First-principles data

Within r²SCAN with semicore states, an In atom (bonded to 6 O at 2.04 to 2.48 Å) in amorphous indium gallium zinc oxide with an atomic ratio of In:Ga:Zn = 5:1:3 (quenched structure 4, no defects) (remark: such values missed their lab check, which had only other elements; a learned potential made the glass; the sign means little, as η is near 1) is found to have a quadrupole coupling C_Q of ¹¹⁵In of -355 MHz. An O atom (of a hydroxyl; neighbours In at 2.15 Å (which has 5 O), In at 2.18 Å (6 O), In at 2.43 Å (7 O); H at 0.978 Å; 0.98 Å from the defect) at interstitial H (charge +1; as a hydroxyl; nearest metals In at 2.6 Å, In at 2.7 Å, In at 2.8 Å, Ga at 2.8 Å and Zn at 2.9 Å) in a-InGaZnO4 model prepared by cooling at 270 K/ps was studied in LAK on r²SCAN geometries (remark: such values missed their lab check; a learned potential made the glass; includes a lasting rearrangement of the glass), where its quadrupole coupling C_Q of ¹⁷O equals -5.52 MHz and its field-gradient asymmetry η equals 0.50. Heusler AlScPd2 (space group Fm-3m, No. 225) was studied in DFT (PBEsol) (remark: not checked against measurements; the lattice has imaginary phonons at 295 K in one or more functionals), where its Fermi surface area summed over both spins equals 31.8 Å⁻², its mean Fermi velocity equals 6.57 ×10⁵ m/s and its density of states at the Fermi level equals 0.486 states/(eV atom). H atoms randomly occupying interstitial sites in cubic copper (space group Fm-3m, No. 225) (defect-to-lattice-site ratio 12.0:100) was studied in r²SCAN on PBEsol geometries, where its rough share of the projected density of states at the Fermi level (on Cu) equals 99 % and its rough share of the projected density of states at the Fermi level (on H) equals 1 %. A surface Mo atom (bonded to H, O and 10 Mo; 1.1 Å below the adsorbate-free surface's top heavy atom) beside the adsorbed product of the step N2H4 → NHNH2* + H* (N2H4 dissociates at a bond to H) on p(2×1)-O/Mo(110) (0.5 ML, threefold hollow) (surface coverage 0.89 nm⁻²) was studied in r²SCAN on r²SCAN+rVV10 geometries (remark: the product may have lower forms), where its Bader charge of Mo (ground state) equals 0.52 e and its Bader charge of Mo (with the core hole, counting its charge) equals 0.07 e. a pair of neutral Ti and Cd atoms in vacuum (spin treatment: unrestricted, state: lowest found) was studied in scalar-relativistic Hartree-Fock (remark: unlike r2SCAN's), where its net number of unpaired spins (0.35 Å apart) equals 2 and its net number of unpaired spins (2.6 Å apart) equals 2. Within rev-vdW-DF2, AlCl adsorbed on the Al/Ir-terminated IrAl(110) surface (remark: this method missed its lab check) is found to have an adsorption energy (negative if bound) of -3.32 eV and a formation energy (against Al(s), HCl(g) and H2(g)) of -2.94 eV. Within r²SCAN+rVV10, a top Zr atom (originally bonded to 6 O) carrying 1 OiPr (the surface has 1 H on its O atoms) on clean (-111)-oriented slab of monoclinic ZrO2 (1.33 nm² supercell) is found to have a Bader charge of the Zr atom of 2.69 e, a total Bader charge of the ligands of -0.70 e, an outward displacement of the Zr atom of 0.00 Å, a length of the Zr atom's shortest bond to the surface of 2.04 Å and a number of the Zr atom's remaining bonds to the surface of 6. Within r²SCAN + transition-state theory, interstitial H in amorphous In-Ga-Zn oxide (In:Ga:Zn = 1:2:1) (171-atom sample no. 4) (remark: a learned potential made the glass; the activation energy is too high, to judge by measurements) is found to have a log10 of the defect's diffusivity in cm²/s (charge +1, at 100 °C) of -21.2, a log10 of the defect's diffusivity in cm²/s (charge +1, at 200 °C) of -17.0, a log10 of the defect's diffusivity in cm²/s (charge +1, at 300 °C) of -14.3 and a log10 of the defect's diffusivity in cm²/s (charge +1, at 400 °C) of -12.4. Within transition-state theory on rev-vdW-DF2//r²SCAN+rVV10, the reaction Ru(cymene)(chd) → C16H21Ru* + H* (by C-H scission; Ru(cymene)(chd) = (1,3-cyclohexadiene)(p-cymene)ruthenium) at a full inhibitor layer of aniline (bound by aniline → C6H6N* + ½ H2; 1.9 per nm²) on bare (0001) face of ruthenium (1.57 nm² supercell, gas pressure 10 Pa) (remark: not checked against measurements; with estimated vibrations) is found to have a Arrhenius activation energy of the reaction from the adsorbed state (250 °C) of 0.65 eV, a log10 of the rate constant of the reaction from the adsorbed state in s⁻¹ (250 °C) of 6.0, a log10 of the reverse rate constant in s⁻¹ (250 °C) of 9.0 and a log10 of the reaction probability per collision (250 °C) of -4.5. an O vacancy binding two H atoms in amorphous In-Zn-O (In:Zn = 1:1) was studied in DD-PBE0 (remark: a learned potential made the glass; not checked against measurements; a larger cell would probably lower r2SCAN's barrier at most sites), where its standard deviation over sites of the lowest single-hop barrier (charge 0, from two H on metals to H2) equals 0.11 eV and its standard deviation over sites of the lowest single-hop barrier (charge 0, from two H on metals to one H on metal and a hydroxyl) equals 0.64 eV. Within r²SCAN+rVV10, a rearranged, initially bare monoclinic HfO2(001) surface at an adsorbed HBr coverage of 0.9 nm⁻² (1.05 nm² supercell) (remark: from a provisional projection) is found to have a mean Br-Hf ICOHP (added Br bonded to 2 Hf) of -2.98 eV and a mean Br-Hf bond order ICOBI (added Br bonded to 2 Hf) of 0.48.